compound  symmetry  case  method  remark  isotropic ⁶⁹Ga hyperfine coupling a [MHz]  axial ⁶⁹Ga hyperfine coupling b (A∥ = a + 2b) [MHz]
wurtzite GaN  P63mc  Cd_Ga-Ca_Ga, charge +1, spin 3/2, about C1 symmetry, nucleus: Ga with 4 N at 1.92 to 1.96 Å, 1.96 Å from the atom with the most spin, the lower in isotropic coupling's size of 2 such  r²SCAN on HSE06 geometries  a state with opposed spins is lower; the ground state is unsure; the isotropic part lacks core polarization; in a test radical the isotropic part was over 25% off the all-electron value  -30.5  0.77
beta-Ga2O3  C2/m  Br_O, charge +2, spin 1/2, on the O site with 3 Ga at a mean 1.91 Å, about C1 symmetry, nucleus: Ga with 6 O at 1.90 to 2.08 Å, 2.08 Å from the atom with the most spin  HSE  this charge is never the stable one; the isotropic part lacks core polarization  -32.2  -0.64
zinc-blende GaP  F-43m  Cu on Ga's site, charge -1, spin 1/2, about C1 symmetry, nucleus: Ga with 4 P at 2.36 to 2.38 Å, 3.75 Å from the atom with the most spin, mean of 2 alike  r²SCAN on HSE06 geometries  the isotropic part lacks core polarization; in a test radical the isotropic part was over 25% off the all-electron value  24.2  6.13
bixbyite In2O3  Ia-3  Ga_In-Ga_In, charge +1, spin 1/2, on the In site with 6 O at a mean 2.18 Å and the In site with 6 O at a mean 2.19 Å, about C1 symmetry, nucleus: Ga with 5 O at 1.90 to 2.06 Å, part of the defect, 2.75 Å from the atom with the most spin  DD-PBE0 on HSE06 geometries  the isotropic part lacks core polarization  -37.3  -0.57
2H-AlN  -  N_i-Ga_Al, charge +2, spin 1/2, about C1 symmetry, nucleus: Ga with 3 N at 1.86 to 1.87 Å, part of the defect, 2.44 Å from the atom with the most spin  r²SCAN on HSE06 geometries  the isotropic part lacks core polarization; in a test radical the isotropic part was over 25% off the all-electron value  5.45  0.18
ZB GaAs  -  O_As-Ga_As, charge 0, spin 1/2, about C1 symmetry, nucleus: Ga with 1 Ga at 2.37 Å and 3 As at 2.46 to 2.48 Å, 2.37 Å from the atom with the most spin  PBEsol on HSE06 geometries  rough, as it's sensitive to the k-mesh; the isotropic part lacks core polarization  -42.7  -0.57